Calculated properties

## CdGeN₂(11-20) surface in P3m1, 8.2 Å thick film
GGA-PBEsol results
surface energy: 0.68 J/m²

## pyrite-type CdSe₂(001) surface, 10.1 Å thick film
PET-OMat-S (machine-learned potential) results
surface energy: 0.17 J/m²

## InGaAlBSb₄(010) surface in Cm, 4.3 Å thick film
r²SCAN results
electron affinity: 3.97 eV

## WMoS₄ (tungsten molybdenum sulfide) in Pm, two-dimensional crystal, 1-layer-thick film
HSE06@PBE results
ionization potential: 5.97 eV

## TaMo₂CrN₄ (tantalum molybdenum chromium nitride) in P3m1, Ta(Cr) (q = 0), supercell size: 32 atoms
AM05 results
remark: doubtful: a missing or small moment may come from starting with too little spin, or none
density of states within about 0.4 eV of the Fermi level: 0.366 states/eV per atom

## Hf₂CN in P-3m1, C(N) (q = 0), supercell size: 36 atoms
GGA-PBE results
density of states within about 0.4 eV of the Fermi level: 0.299 states/eV per atom

## CuAlSe₂ (copper aluminum selenide) in Amm2, two-dimensional crystal, N = 3 layers
LDA+SOC results
theoretical band gap: 0.00 eV
experiment: bulk CuAlSe2 (chalcopyrite, I-42d): band gap 2.67 eV (298 K)

## In₆SbAs₅ in P31m
GGA-PBE results
remark: doubtful: it includes the strain energy of another functional's geometry
energy of formation: -0.21 eV per atom

## Sn₃Ge₅ (tin germanide) in P-43m
DFT-LDA results
longitudinal speed of sound in a polycrystal: 4.397 km/s
transverse speed of sound in a polycrystal: 2.617 km/s
elastic Debye temperature: 291.7 K

## marcasite CrSb₂(001) surface, 7.8 Å thick film
MACE-MPA-0 (machine-learned potential) results
remark: not the ground state
surface energy: 0.71 J/m²

## SnGe4 in I-4m2, Sb substituting for Ge (site 2 of 5), 12.5% Sb
GGA-PBE results
lattice constant a: 4.314 Å
lattice constant c: 30.35 Å
mean distance from the doped site to its 4 nearest neighbours: 2.802 Å
change in volume per atom: 7.151 %

## WMoSe₄ (tungsten molybdenum selenide) in C2/m
PBE+D3(BJ) results
volume: 19.8 Å³ per atom

## Ir-Pt-Ag compound IrPtAg₂ in Pmm2
revPBE results
remark: doubtful
density of states within about 0.4 eV of the Fermi level: 0.798 states/eV per atom

## Ni-Ti compound NiTi₂ in Fm-3m, (111) surface plane, 6.8 Å thick film
GGA-PBE results
work function: 2.97 eV

## LuNi₂B₂C in I4/mmm
r²SCAN results
density of states within about 0.2 eV of the Fermi level: 0.475 states/eV per atom

## 3R-MoSe₂ in R3m, two-dimensional crystal, 1-layer-thick film
GGA-PBE results
electron affinity: 3.95 eV